Task: estimate the DFT (PBEsol) result for Y2Pt6Al [C2/m, monoclinic].
Answer: density of states within about 0.2 eV of the Fermi energy 0.442 states/eV per atom, Hill shear modulus 61.93 GPa, Hill-averaged Young's modulus 166.3 GPa, ν (Hill average) 0.343, vL (polycrystal) 4.240 km s⁻¹ and S-wave velocity of the polycrystalline material 2.074 km s⁻¹

Task: estimate the DFT (r2SCAN) result for the (100) surface of TaW4Mo4 [I4/mmm] (18.9 Å film).
Answer: density of states within about 0.2 eV of the Fermi energy 0.657 states/eV per atom

Task: estimate the DFT (LDA) result for a (100) slab of Mg2InBi [Pmmn, orthorhombic] (10.5 Å film) (remark: doubtful: the cell's symmetry or starting geometry may have kept it from a lower structure).
Answer: density of states within about 0.2 eV of the Fermi energy 0.409 states/eV per atom

Q: What does DFT (LDA) give for MnAsSe4 [C2/m, monoclinic]?
A: The density of states within about 0.2 eV of the Fermi energy is 0.380 states/eV per atom, the spin polarisation in the vicinity of the Fermi level is 20.50 % and the maximum local spin moment is 2.663 μ_B.

Q: What does DFT (r2SCAN) give for a (10-10) slab of NbMoSi [P-62m, hexagonal] (17.9 Å film)?
A: The density of states within about 0.2 eV of the Fermi energy is 0.481 states/eV per atom.

Task: estimate the DFT (PBEsol) result for a (100) slab of MnFe3Co [Imm2, orthorhombic] (6.0 Å film) (remark: doubtful).
Answer: density of states within about 0.2 eV of the Fermi energy 1.399 states/eV per atom, spin polarisation in the vicinity of the Fermi level -13.03 % and maximum local spin moment 3.189 μ_B

Task: estimate the DFT (r2SCAN) result for a (001) slab of Ca8PN4 [F-43m, cubic] (10.5 Å film).
Answer: density of states within about 0.2 eV of the Fermi energy 0.176 states/eV per atom

Task: estimate the WC result for the (110) surface of Pd2AuZn [Fm-3m] (11.0 Å film).
Answer: density of states within about 0.2 eV of the Fermi energy 0.261 states/eV per atom

Task: estimate the LDA (VWN) result for the (100) surface of Zr2TaSi2 [P4/mbm] (17.1 Å film).
Answer: density of states within about 0.2 eV of the Fermi energy 0.721 states/eV per atom

Q: What does DFT (PBEsol) give for a (11-20) slab of Zr4SnPN2 [P-6m2, hexagonal] (8.3 Å film)?
A: The density of states within about 0.2 eV of the Fermi energy is 0.504 states/eV per atom.

Q: What does DFT (PBEsol) give for a (0001) slab of Ir2In3 [P-3m1, trigonal] (16.5 Å film)?
A: The density of states within about 0.2 eV of the Fermi energy is 0.536 states/eV per atom.

Task: estimate the optB88-vdW result for a (010) slab of Ca2AuGe2 [C2/m, monoclinic] (4.4 Å film).
Answer: density of states within about 0.2 eV of the Fermi energy 0.628 states/eV per atom

Task: estimate the DFT (r2SCAN) result for a (100) slab of Pd4AgSn (about 8 Å thick (on the ordered crystal's own axes), with Cu for the outermost Pd) (remark: doubtful).
Answer: density of states within about 0.2 eV of the Fermi energy 0.384 states/eV per atom

Task: estimate the rVV10 result for a freestanding sheet of Pd5SnTe2 [I4/mmm, tetragonal] (2 layers).
Answer: density of states within about 0.2 eV of the Fermi energy 0.442 states/eV per atom

Task: estimate the hybrid DFT (HSE06) result for a (100) slab of Au2InSn (about 8 Å thick ({11-20} on the underlying hexagonal axes), with Sb for the outermost In).
Answer: density of states within about 0.2 eV of the Fermi energy 0.361 states/eV per atom

Q: What does hybrid DFT (HSE06) give for a (110) slab of LaIr2Al3 [Cmcm, orthorhombic] (18.5 Å film)?
A: The density of states within about 0.2 eV of the Fermi energy is 0.403 states/eV per atom.

Task: estimate the DFT (PBEsol) result for the (110) surface of MnNiN2 [I-42d] (7.5 Å film).
Answer: density of states within about 0.2 eV of the Fermi energy 0.641 states/eV per atom

Task: estimate the DFT (PBEsol) result for a (110) slab of La4Ag3Cu [P4/mmm, tetragonal] (10.5 Å film) (remark: doubtful).
Answer: density of states within about 0.2 eV of the Fermi energy 0.991 states/eV per atom

Task: estimate the HSEsol+SOC result for the (001) surface of LaIrGe [P213] (6.5 Å film).
Answer: density of states within about 0.2 eV of the Fermi energy 0.547 states/eV per atom

Q: What does DFT (LDA) give for Ti3Se [Cmcm]?
A: The density of states within about 0.2 eV of the Fermi energy is 0.843 states/eV per atom.

Q: What does r²SCAN+D3(BJ) give for a (101) slab of ordered Ba2As0.5P0.5 [P4/mmm, tetragonal] (17.6 Å film)?
A: The density of states within about 0.2 eV of the Fermi energy is 0.599 states/eV per atom.

Q: What does HSE03 give for a (11-20) slab of Mn2AuC [R-3m, rhombohedral] (5.8 Å film)?
A: The density of states within about 0.2 eV of the Fermi energy is 0.358 states/eV per atom, the spin polarisation in the vicinity of the Fermi level is -0.04 % and the maximum local spin moment is 3.452 μ_B.

Task: estimate the HSEsol result for the (001) surface of RhSb [Pnma] (15.8 Å film).
Answer: density of states within about 0.2 eV of the Fermi energy 0.297 states/eV per atom

Task: estimate the rMS-RPBEl result for a (001) slab of CaRu4Sn6 [I-42m, tetragonal] (9.8 Å film).
Answer: density of states within about 0.2 eV of the Fermi energy 0.735 states/eV per atom